Calculated properties

r²SCAN+rVV10 run on HgCdS2 in P3m1, (10-10) surface finished: surface energy γ = 0.43 J/m2
r²SCAN+rVV10 run on Pd1 Te1(111) in P4_2/m finished: surface energy γ = 0.74 J/m2
r2SCAN run on As1 O5 Sb1(102) in P2_12_12_1 finished: surface energy γ = 1.08 J/m2
r2SCAN run on HfTi7O16 in P1, (01-1) surface finished: surface energy γ = 1.16 J/m2
r2SCAN run on Si3 Sr2 Zn1(111) in Fmmm finished: surface energy γ = 0.71 J/m2
r2SCAN run on Cu1 Ge1 Ho1(0001) in P6_3mc finished: surface energy γ = 1.72 J/m2
r2SCAN run on Ag2 Ge1 In2 S6(110) in Cc (remark: may be polar) finished: surface energy γ = 0.40 J/m2
r2SCAN run on Cr1 Se2(0001) in P-3m1 finished: surface energy γ = 0.12 J/m2
r2SCAN run on As4 Ga4 Hg1 S1(0001) in R3m (remark: may be polar) finished: surface energy γ = 0.79 J/m2
r²SCAN+rVV10 run on Cs1 La1 Mg1 Te3(130) in Cmcm finished: surface energy γ = 0.37 J/m2
r2SCAN run on La2 Pt3 Si1(101) in Pmm2 finished: surface energy γ = 1.18 J/m2
r2SCAN run on Ge2 S5 Sb2(0001) in P-3m1 finished: surface energy γ = 0.03 J/m2
r2SCAN run on Ru3 Ta1(20-21) in P6_3/mmc finished: surface energy γ = 2.73 J/m2
r2SCAN run on Ta2NbRe in Fm-3m, (111) surface finished: surface energy γ = 3.13 J/m2
r2SCAN run on Ge2 V1(11-21) in P6_222 finished: surface energy γ = 1.22 J/m2
r2SCAN run on Co2Ge in Pnma, (010) surface, no spin finished: surface energy γ = 2.21 J/m2